At the DFT-r2SCAN level, the Ti-substituted Σ5 (310)[001] STGB (Ni site) of CsCl-type NiAl (solute coverage 3.86 atoms/nm²) shows a shortest Ti-Ni distance of 2.65 Å, a shortest Ti-Al distance of 2.74 Å, a shortest Ti-Ti distance of 2.86 Å and an expansion normal to the boundary, relative to the clean one of 0.28 Å.